Computed values

- bare Cu(111) versus methylated amorphous SiO2 (a model of SiOCH), with 2.8 Si-CH3 and 1.4 OH per nm², initial uptake of triethylaluminium after the inhibitor (dimethylamino)trimethylsilane (100 Pa; a layer with a one-molecule gap in each cell wherever it stays, which leaves SiOCH with none), precursor at 10 Pa: transition-state theory on optB88-vdW//r2SCAN+rVV10 (no better than guessing on published processes) (remark: r2SCAN+rVV10 missed its lab check on sticking probabilities; first steps on ideal surfaces, not a film's selectivity; one patch of a glass that a learned potential made; the limits are for a further step that takes 1 s or no time; the slab may have a lower form; this approach missed its lab check on selectivity; uptake on Cu(111) may be too high) lower limit of log10 of the uptake rate on Cu(111) over that on SiOCH (150 °C) -1.9, lower limit of log10 of the uptake rate on Cu(111) over that on SiOCH (250 °C) -2.5, lower limit of log10 of the uptake rate on Cu(111) over that on SiOCH (350 °C) -2.9, upper limit of log10 of the uptake rate on Cu(111) over that on SiOCH (150 °C) 0.0, upper limit of log10 of the uptake rate on Cu(111) over that on SiOCH (250 °C) 0.0, upper limit of log10 of the uptake rate on Cu(111) over that on SiOCH (350 °C) 0.0